Calculated properties

According to r2SCAN, the (001) facet of Mo$_4$N$_3$ in C2/m has a surface formation energy of 1.8 J/m2. At the r2SCAN level, the (101) facet of Mn$_3$MoB$_4$ in Pm shows a surface formation energy of 2.7 J/m2.